Calculated properties

* Ti8C5 (R-3m), r2SCAN structure: LAK + Boltzmann transport with a constant mean free path (remark: the same calculation in r2SCAN missed its lab check) apparent carrier density from the size of the mean Hall coefficient at 295 K 1.87 ×10²² cm⁻³, Hall mobility at 295 K per nm of mean free path 1.06 cm²/(V s)
* B2 PdAl, r²SCAN geometry: r2SCAN + spin-orbit coupling + Boltzmann transport with a constant mean free path (remark: the same calculation in r2SCAN missed its lab check) apparent carrier density from the size of the mean Hall coefficient at 295 K 9.62 ×10²² cm⁻³, Hall mobility at 295 K per nm of mean free path 0.795 cm²/(V s)
* NiGe2 (nickel germanide) (Cmce), r2SCAN-relaxed structure, c < b < a: HSE06 + Boltzmann transport with a constant mean free path (remark: the same calculation in r2SCAN missed its lab check) apparent carrier density from the size of the mean Hall coefficient at 295 K 9.21 ×10²² cm⁻³, Hall mobility at 295 K per nm of mean free path 0.548 cm²/(V s)
* intermetallic LuPdSn (P-62m), r²SCAN geometry: PBEsol + Boltzmann transport with a constant mean free path (remark: the same calculation in r2SCAN missed its lab check; so anisotropic that a polycrystal's value can lie far from the mean) apparent carrier density from the size of the mean Hall coefficient at 295 K 0.772 ×10²² cm⁻³, Hall mobility at 295 K per nm of mean free path 3.72 cm²/(V s)